{"formula": "bare In0.5Ga0.5As(110)", "case": "surface As atom (bonded to Ga and In, and to O of the adsorbate; 1.1 Å above the adsorbate-free surface's top heavy atom) beside intact adsorbed O2, coverage 0.69 per nm²", "xc": "PBEsol ΔSCF on r2SCAN+rVV10 geometries", "remark": "its lab check passed, but had no case like this; the alloy is an ordered stand-in; a bond of the surface opens", "As 3d5/2 BE shift from the substrate signal [eV]": 0.72}